Calculated properties

Calculations on Bi3SnZnLa2 (No. 115) with r2SCAN+rVV10 yield an optical absorption per unit volume of a small spherical particle in water between 400 and 700 nm of 13 μm²/μm³ and an optical absorption per unit volume of a small spherical particle in water between 700 and 1350 nm of 8.2 μm²/μm³. Calculations on A-site-ordered perovskite Cr4Cu3CeO12 with r2SCAN+U yield a C11 of 397 GPa, a C12 of 144 GPa and a C44 of 109 GPa. Calculations on AlPdRhZr (No. 119) with r2SCAN yield a magnitude of e²qQ/h at the Al site of 1.60 MHz and a position of the highest-frequency peak in the aluminum NQR spectrum of 0.481 MHz. With r2SCAN, we obtain for InZnNi4 (No. 12) a bare plasma frequency ω_pl of 4.95 eV, an rms electron group velocity at E_F of 4.16 ×10⁵ m/s, a ρ_0 × λ of 8.82 ×10⁻¹⁶ Ω m², an ω_p,min of 4.77 eV, a maximum plasma energy ħω_p of 5.25 eV and a ρλ product along the best axis of 8.08 ×10⁻¹⁶ Ω m². Calculations on Pt3Pd2B2 (No. 12) with r2SCAN yield a K_0 of 182 GPa. With r2SCAN, we obtain for BaAlGe3 (Fmm2) a per-atom electron population of the occupied Ge(4p) states of 2.9 and a centre of gravity of the occupied Ge 4p states with respect to the Fermi energy of -3.22 eV. With r2SCAN, we obtain for Zr6Rh5Pd (Immm) a reflectivity at 450 nm of 33 %, a reflectivity at 550 nm of 39 %, a reflectivity at 633 nm of 55 % and a reflectivity at 650 nm of 58 %. Calculations on Pd9V2Hf (No. 139) with r2SCAN yield a magnitude of e²qQ/h at the V site of 2.33 MHz and a position of the highest-frequency peak in the vanadium NQR spectrum of 0.497 MHz. With r2SCAN, we obtain for NiSr2As3 (No. 69) a ρλ along the worst axis of 110 ×10⁻¹⁶ Ω m². With r2SCAN, we obtain for La2Ir4CuAs3 (P-4m2) a mean interband ε″ (800–2500 nm) of 23. With r2SCAN+SOC, we obtain for Ta2ThO7 (No. 12) a r2SCAN band gap with spin-orbit coupling of 3.21 eV. With r2SCAN, we obtain for Co2ZrAl (Fm-3m) a modulus of elasticity in shear of 98.4 GPa, an elastic modulus of 242 GPa, a Poisson coefficient of 0.23, a calculated density of 6.98 g/cm3, a bulk modulus of 150 GPa and an A^U of 0.04.